Computed values

1. rearranged F-containing amorphous HfO2 after adsorption of 6.7 HF/nm², 1.20 nm^2 surface supercell: r2SCAN+rVV10 (remark: a rebuilt layer, which a real surface needn't reach; one patch of a glass that a learned potential made) mean intact O–Hf back-bond length prior to modification for a raised surface O atom that binds 2 added H 1.955 Å